DFT results

unsupported (111) nanosheet comprising 5 cationic layers of orthorhombic Pca21-ZrO2, polar c direction, ε∥ = +1.5% (biaxial), each 47 Å² cell carrying 1 extra OH⁻ on its positive surface and 1 extra H⁺ on its negative surface by PBEsol on r2SCAN+rVV10 geometries (remark: not checked against measurements; sensitive to the arrangement of H) → vacuum level offset ΔE_vac (positive polar face minus negative polar face) 0.48 eV
a free-standing (111) film of 5 cation layers cut from polar orthorhombic (Pca21) Hf0.5Zr0.5O2, polar axis c, Hf and Zr in alternate planes, with 1 × (OH⁻ added on the positive face and H⁺ added on the negative face) per 45 Å² cell by PBEsol on r2SCAN+rVV10 geometries (remark: not checked against measurements; sensitive to the arrangement of H) → vacuum level offset ΔE_vac (positive polar face minus negative polar face) 0.50 eV
unsupported (101) nanosheet comprising 6 cationic layers of orthorhombic Pca21-HfO2, polar axis along c, clean surfaces by HSE06 on r2SCAN+rVV10 geometries (remark: not checked against measurements; it may have no barrier to the lower form; only metastable) → vacuum level offset ΔE_vac (positive polar face minus negative polar face) -2.21 eV